Formula & Space group & Case & Functional & Result & expt. \\
\hline
Li2SrTiO4 & No. 121 & - & HSE06 hybrid DFT & calculated smallest direct gap 6.60 eV; calculated density 3.68 g/cm^3; decomposition energy (negative if stable) 10 meV/atom & - \\
rutile-type VF2 & - & - & r2SCAN+U & ΔHf -3.00 eV per atom & - \\
CuAl2-type Zr2Rh & - & - & DFT (PBE) & calculated density 7.91 g/cm^3; decomposition energy (negative if stable) -8 meV/atom; cohesive energy Ec 6.60 eV per atom; electronic DOS g(EF) 1.53 per eV per atom & - \\
WRe3N & No. 186 & - & r2SCAN meta-GGA & calculated density 19.41 g/cm^3; decomposition energy (negative if stable) 77 meV/atom; cohesive energy Ec 7.19 eV per atom; electronic DOS g(EF) 0.57 per eV per atom & - \\
BaCrO3 & P63/mmc & double counting: following, kelvin: 600 & PBEsol+DMFT at 600 K, paramagnetic & band gap of the paramagnetic state from DMFT 0.0 eV; DMFT mass enhancement 3.4; γ_DMFT per f.u. 30.5 mJ/(mol K²); largest screened local moment along one axis from paramagnetic DMFT 1.6 Bohr magnetons; max. local √⟨m_z²⟩ (DMFT) 2.21 Bohr magnetons & - \\
Y2Pd2In & No. 127 & - & r2SCAN meta-GGA & calculated density 7.63 g/cm^3; decomposition energy (negative if stable) -12 meV/atom; cohesive energy Ec 4.69 eV per atom; electronic DOS g(EF) 0.51 per eV per atom & - \\
Heusler Mn2VAl & Fm-3m & - & DFT (PBE) & net magnetization 0.50 μB per atom & saturation moment per atom = 0.455 μB (L2_1) \\
PdPtSe2 & No. 47 & - & r2SCAN meta-GGA & net magnetization 0.00 μB per atom & - \\
Y2NiBC2 & No. 129 & - & r2SCAN meta-GGA & net magnetization 0.00 μB per atom & - \\
BaSiS3 & No. 19 & - & HSE06 hybrid DFT & calculated bandgap 4.16 eV & - \\
TaMoC & P21212 & no spin & r2SCAN meta-GGA & incompressibility 297 GPa & - \\
Ba2Mn3As4 & Cmmm & - & r2SCAN meta-GGA & net magnetization 0.00 μB per atom & - \\